When Cs3SbAsI9 (P3m1) is calculated with PBE+D3(BJ) (remark: doubtful: it includes the strain energy of another functional's geometry), the mixing enthalpy with respect to P-3m1 Cs₃Sb₂I₉ and P-3m1 Cs₃As₂I₉ is -1.018 meV per atom.